First-principles data

compound	case	method	remark	result
amorphous 1:2:1 indium-gallium-zinc oxide	O atom (neighbours Ga at 1.88 Å (which has 4 O), Zn at 1.98 Å (4 O), Zn at 2.04 Å (4 O), In at 2.48 Å (6 O)), undefected host, quenched structure no. 6	HSE06 ΔSCF on r2SCAN geometries	not checked against measurements; a learned potential made the glass	core-level O 1s binding-energy shift (relative to its element's mean in the defect-free film) -0.01 eV
amorphous In-Ga-Zn oxide (In:Ga:Zn = 3:2:1)	O atom (neighbours Ga at 1.91 Å (which has 4 O), Zn at 2.02 Å (4 O), In at 2.16 Å (6 O), In at 2.37 Å (6 O)), defect-free, quenched sample 7	LAK ΔSCF on r2SCAN geometries	not checked against measurements; a learned potential made the glass	core-level O 1s binding-energy shift (relative to its element's mean in the defect-free film) 0.48 eV
Al2O3 on the cation-terminated In0.5Ga0.5As(001) surface	O atom (bonded to 3 Al at 1.79 to 1.89 Å; 2.8 Å from the defect's centre; 2.6 Å into the amorphous Al2O3 from the interface) at an O vacancy (charge 0; 0.8 Å into the amorphous Al2O3 from the interface) in a stack	r2SCAN ΔSCF on HSE06 geometries	atoms' shifts narrowly missed their lab check; one small model of the interface; the alloy is an ordered stand-in; atoms move off their sites	core-level O 1s binding-energy shift (relative to the mean line inside the amorphous Al2O3 without the defect) 0.17 eV
a-Al2O3 on a-InGaZn4O7	O atom (bonded to 3 Al at 1.76 to 1.84 Å; 2.2 Å from the defect's centre; 3.6 Å into the amorphous Al2O3 from the interface) at an O vacancy (charge 0; 5.1 Å into the amorphous Al2O3 from the interface) in a stack	HSE06 ΔSCF	atoms' shifts narrowly missed their lab check; one small model of the interface	core-level O 1s binding-energy shift (relative to the mean line inside the amorphous Al2O3 without the defect) 0.22 eV
a-SiO2 with OH coverage of 4.1 nm⁻²	O atom (in a molecule with no bond to the surface; bonded to C and Si; one of 2 alike) of intact adsorbed (3-aminopropyl)triethoxysilane, surface coverage 0.69 nm⁻²	HSE06 ΔSCF on r2SCAN+rVV10 geometries	not checked against measurements; one small patch, and a learned potential made the glass; the surface is metastable, as it has a lower form	core-level O 1s binding-energy shift (relative to O bonded to C and Si in gaseous APTES) 0.42 eV
a-Al2O3 on a-InGa3Zn2O8	O atom (bonded to 1 O at 1.46 Å and 2 Al at 1.87 to 1.90 Å; bonded to the added O; 3.4 Å into the amorphous Al2O3 from the interface) at interstitial O (charge 0; 2.9 Å into the amorphous Al2O3 from the interface) in a stack	PBEsol ΔSCF on HSE06 geometries	atoms' shifts narrowly missed their lab check; one small model of the interface; includes a wider rearrangement of the stack; a final state kept from drawing electrons into an empty level	core-level O 1s binding-energy shift (relative to the mean line inside the amorphous Al2O3 without the defect) 1.95 eV; initial-state part of the O 1s shift (relative to the mean line inside the amorphous Al2O3 without the defect) 2.40 eV; final-state (screening) part of the O 1s shift (relative to the mean line inside the amorphous Al2O3 without the defect) -0.45 eV
a-GaZnO (Ga:Zn = 5:1)	O atom (of a hydroxyl; neighbours Ga at 2.08 Å (which has 6 O), Zn at 2.08 Å (3 O), Ga at 2.18 Å (5 O); H at 0.997 Å; 1.0 Å from the defect) at interstitial H (charge -1; as a hydroxyl; nearest metals Zn at 2.2 Å, Ga at 2.6 Å, Ga at 2.7 Å, Ga at 2.8 Å and Ga at 2.9 Å)	r2SCAN ΔSCF	a learned potential made the glass; metals trap two of the electrons; includes a lasting rearrangement of the glass; without the cell's charged background, about 0.2 eV higher per unit of positive charge	core-level O 1s binding-energy shift (relative to its element's mean in the defect-free film) 0.32 eV
amorphous Al2O3 on bixbyite In2O3(001)	O atom (bonded to 1 H at 0.98 Å and 2 Al at 1.84 to 1.90 Å; bonded to the added H; 1.7 Å into the amorphous Al2O3 from the interface) at W on In's site with added H (charge +3; spin moment 1 μB; at the interface) in a stack	HSE06 ΔSCF	atoms' shifts narrowly missed their lab check; one small model of the interface; the mean of any spin-split line; includes a wider rearrangement of the stack; includes this model's interface dipole	core-level O 1s binding-energy shift (relative to the mean line inside the bixbyite In2O3 without the defect) 3.54 eV
a-InGaO (In:Ga = 1:2)	O atom (of a hydroxyl; neighbours In at 2.18 Å (which has 5 O), In at 2.21 Å (5 O); H at 0.970 Å; 0.97 Å from the defect) at interstitial H (charge -1; as a hydroxyl; nearest metals Ga at 2.3 Å, In at 2.5 Å, In at 2.5 Å, In at 2.8 Å and Ga at 3.1 Å)	HSE06 ΔSCF on r2SCAN geometries	a learned potential made the glass; metals trap two of the electrons, and in HSE06 such forms are almost never as stable as charge +1; includes a lasting rearrangement of the glass; without the cell's charged background, about 0.2 eV higher per unit of positive charge	core-level O 1s binding-energy shift (relative to its element's mean in the defect-free film) 0.33 eV
a-Al2O3 on a-InGaZnO4	O atom (bonded to 1 H at 0.96 Å, 1 Ga at 2.17 Å, 1 Zn at 2.19 Å and 1 In at 2.28 Å; bonded to the added H; 1.0 Å into the amorphous InGaZnO4 from the interface) at an O vacancy with added H and F (charge +2; 0.1 Å into the amorphous Al2O3 from the interface) in a stack	PBEsol ΔSCF on HSE06 geometries	atoms' shifts narrowly missed their lab check; one small model of the interface; includes a wider rearrangement of the stack	core-level O 1s binding-energy shift (relative to the same atom without the defect) 2.19 eV; initial-state part of the O 1s shift (relative to the same atom without the defect) 1.57 eV; final-state (screening) part of the O 1s shift (relative to the same atom without the defect) 0.62 eV
GaN(0001)–Al2O3 interface structure	added O atom (bonded to 4 Ga at 1.98 to 2.11 Å; 1.5 Å into the GaN from the interface at the Ga face (0001) of GaN) at an N vacancy with added O (charge +1; 1.5 Å into the GaN from the interface at the Ga face (0001) of GaN) in a stack	HSE06 ΔSCF	atoms' shifts narrowly missed their lab check; one small model of the interface; the glass has partly ordered; includes this model's interface dipole	core-level O 1s binding-energy shift (relative to the mean line inside the amorphous Al2O3 without the defect) 1.00 eV
SiO2 layer on the (110) surface of silicon	added O atom (bonded to 2 Si at 1.61 to 1.62 Å with an angle of 162°; 2.0 Å into the Si from the interface) at interstitial O (charge 0; 2.0 Å into the Si from the interface) in a stack	PBEsol ΔSCF on HSE06 geometries	atoms' shifts narrowly missed their lab check; one small model of the interface; includes this model's interface dipole	core-level O 1s binding-energy shift (relative to the mean line inside the amorphous SiO2 without the defect) -1.34 eV; initial-state part of the O 1s shift (relative to the mean line inside the amorphous SiO2 without the defect) 0.01 eV; final-state (screening) part of the O 1s shift (relative to the mean line inside the amorphous SiO2 without the defect) -1.35 eV